First-principles data

With r2SCAN+rVV10, we obtain for YAgP2S6 in P-31c a mn* parallel to the (001) plane of 0.97 m_0 and an effective mass of electrons along the crystallographic c axis of 21 m_0.

Calculations on AuCl in P42/ncm with r2SCAN+rVV10 yield an Au 5d electron count per atom (filled states) of 9.6, a mean energy of the filled gold 5d states measured from the valence band edge of -3.22 eV, a Cl 3p electron count per atom (filled states) of 5.3 and a mean energy of the filled chlorine 3p states measured from the valence band edge of -4.18 eV.

With r2SCAN + spin-orbit coupling, we obtain for Cs3AgCd2Br8 in P-3m1 a valence-band spin splitting of 0.00 meV, a spin-splitting parameter α of the valence band of 0.00 eV Å, a SOC-induced conduction-band spin splitting of 0.00 meV and a spin-splitting strength α in the conduction band of 0.00 eV Å.

With r2SCAN, we obtain for ZrFeSi in P4/nmm a K0 of 147 GPa.

With r2SCAN, we obtain for Ni4GaP in Pmc2_1 an interband contribution to ε2 at 3 eV of 11 and an interband contribution to ε2 at 5 eV of 8.8.

Calculations on V6WRu in Amm2 with r2SCAN (remark: metallic, and in good metals electrons carry most of the heat) yield a ratio of bulk modulus to shear modulus of 4.08, a longitudinal speed of sound of 5.76 km s⁻¹, a transverse sound velocity of 2.48 km s⁻¹, a mean sound speed of 2.80 km s⁻¹, a Debye temperature of 350 K and a theoretical minimum κL of 1.1 W/m-K.

Calculations on Rb4MnBr7 in C2/m with r2SCAN+U+rVV10 shifted to the HSE06 gap yield a computed onset energy in excess of the band gap Eg of 0.04 eV, a direct absorption edge (α = 10 μm⁻¹) of 1.55 eV, a direct absorption coefficient at 589 nm of 2.7 per μm and an ideal PCE at 0.5 μm absorber thickness (direct transitions only) of 30.2 %.

Calculations on Sr2Pt3AlSi4 in P-4m2 with r2SCAN yield an interband contribution to ε2 at 3 eV of 9.1 and an interband contribution to ε2 at 5 eV of 7.5.

With r2SCAN+rVV10, we obtain for AgBiTe2 in Pnma an electron effective mass m* of 0.14 m_0.

With r2SCAN+U+rVV10, we obtain for Cs3MnBr7 in P4/mbm a Mn–Br nearest-neighbor distance of 2.47 Å and a Cs–Br nearest-neighbor distance of 3.57 Å.

With r2SCAN, we obtain for BaSr3Zn4 in P4/mmm a formation energy per atom of -0.2 eV atom⁻¹.

Calculations on Y4ZrSb5 in I4/m with r2SCAN+rVV10 yield a plasma frequency ωp of 3.03 eV, a root-mean-square Fermi velocity of 6.28 ×10⁵ m/s, a λ × ρ0 of 34.1 ×10⁻¹⁶ Ω m², an ωp,min of 2.97 eV, a maximum Drude plasma frequency of 3.15 eV and a resistivity scaling figure of merit ρλ for the best axis of 31.6 ×10⁻¹⁶ Ω m².

With r2SCAN, we obtain for Ti5Zn6In in Immm a net magnetic moment μ of 0.0 Bohr magnetons per atom.

With r2SCAN, we obtain for Ni3AuSi6 in R-3m an average volume per atom of 14 Å³ per atom.

Calculations on CdCoPuO6 in P-31c with r2SCAN+U yield a formation energy per atom of -1.8 eV atom⁻¹.

With r2SCAN shifted to the HSE06 gap, we obtain for ordered Ba0.5Sr0.5CdF4 in I-4 a static refractive index n(0) of 1.53, an electronic contribution to the dielectric constant of 2.33, a real refractive index (589 nm) of 1.54, a birefringence Δn at long wavelengths of 0.001, a Δn at 589 nm of 0.001 and an Abbe no. of 78.

With r2SCAN+U, we obtain for AgCuMnCl6 in C2/c a plasma frequency ωp of 0.57 eV, a root-mean-square Fermi velocity of 1.70 ×10⁵ m/s, a λ × ρ0 of 282 ×10⁻¹⁶ Ω m², an ωp,min of 0.25 eV, a maximum Drude plasma frequency of 0.80 eV and a resistivity scaling figure of merit ρλ for the best axis of 157 ×10⁻¹⁶ Ω m².

Calculations on ordered Ba0.25Sr0.25Ca0.5 in P4mm with r2SCAN yield a modulus of the strontium nuclear quadrupole coupling e²Qq/h of 10.0 MHz and a frequency of the uppermost Sr NQR line of 1.67 MHz.

Calculations on C4H9CaCl2N3O11 in P-1 with r2SCAN+rVV10 yield an electron effective mass mn* (density of states) of 9.8 m_0, a CB effective density of states at 300 K of 7.7e+20 cm^-3, an energy separation to the next conduction band of 0.02 eV, an effective mass of holes of 11 m_0, a valence band DOS mass of 9.6 m_0 and an effective density of states in the valence band at 300 K of 7.5e+20 cm^-3.

With r2SCAN+U, we obtain for PdF2-type NiF2 in Pa-3 a TN of 7.9 K, a molecular-field ordering temperature of 21 K, a θCW of -60 K and a bandwidth of spin-wave excitations of 10 meV. In experiments on NiF2 (P42/mnm), the Néel temperature is 73.2 K (approximate). In experiments on NiF2 (rutile, P42/mnm), the Curie-Weiss temperature is -115.6 K (magnetic susceptibility).

Calculations on Al(SH)S in Pm with r2SCAN+rVV10 shifted to the HSE06 gap yield a direct absorption edge (α = 1 μm⁻¹) of 4.91 eV, a computed onset energy in excess of the band gap Eg of 0.27 eV, a direct absorption edge (α = 10 μm⁻¹) of 5.44 eV, a direct absorption coefficient at 589 nm of 0.00 per μm and an ideal PCE at 0.5 μm absorber thickness (direct transitions only) of 0.0 %.

Calculations on Fe4GaGe3 in R3 with r2SCAN yield a μ_0M_s of 0.86 T and a degree of spin polarisation at the Fermi energy of -40 %.

With r2SCAN shifted to the HSE06 gap + spin-orbit coupling, we obtain for Li6BiSb in R-3m an ordinary refractive index at 589 nm of 3.87 and a refractive index along the c axis at 589 nm of 3.83.

With r2SCAN, we obtain for ordered Ba0.5Sr0.5CuO2 in P4/mmm a formation energy per atom of -1.9 eV atom⁻¹.

Calculations on C17H17ClN2O2 in Pc with r2SCAN+rVV10 yield an average partial charge on carbon by Bader partitioning of 0.16 e, an average partial charge on hydrogen by Bader partitioning of 0.09 e, an average partial charge on oxygen by Bader partitioning of -0.98 e, an average partial charge on nitrogen by Bader partitioning of -0.99 e and an average partial charge on chlorine by Bader partitioning of -0.27 e.

Calculations on C10H10Cl3MnN2O in P-1 with r2SCAN+rVV10 yield an effective hole mass 15° away from the [111] direction of 40 m_0.

Calculations on Sr2Pt2ZnAl in Ibam with r2SCAN yield an elastic modulus c11 of 77.5 GPa, an elastic modulus c12 of 48.4 GPa, an elastic modulus c13 of 55.7 GPa, an elastic modulus c22 of 66.5 GPa, an elastic modulus c23 of 48.6 GPa and an elastic modulus c33 of 76.5 GPa.

With r2SCAN + spin-orbit coupling, we obtain for Fr2NaRh3F12 in R-3m a valence-band spin splitting of 0.00 meV, a spin-splitting parameter α of the valence band of 0.00 eV Å, a SOC-induced conduction-band spin splitting of 0.00 meV and a spin-splitting strength α in the conduction band of 0.00 eV Å.

With r2SCAN, we obtain for LaTaON2 (lanthanum tantalum oxynitride) in P2_1/c a modulus of the tantalum nuclear quadrupole coupling e²Qq/h of 1338 MHz, a frequency of the uppermost Ta NQR line of 287 MHz, a Vzz(O) of 2.10 ×10²¹ V/m², a η of the EFG at O of 0.58, a modulus of the oxygen nuclear quadrupole coupling e²Qq/h of 1.30 MHz and a frequency of the uppermost O NQR line of 0.368 MHz.

With r2SCAN, we obtain for Er4NiGa12 in Im-3m an average partial charge on erbium by Bader partitioning of 1.44 e, an average partial charge on nickel by Bader partitioning of -0.49 e and an average partial charge on gallium by Bader partitioning of -0.44 e.

Calculations on Pt2Bi5 in C2/c with r2SCAN+rVV10 yield a Fermi-level density of states of 0.45 per eV per atom.

Calculations on Sr3PoSe2 in P-3m1 with r2SCAN+rVV10 yield an average volume per atom of 33 Å³ per atom.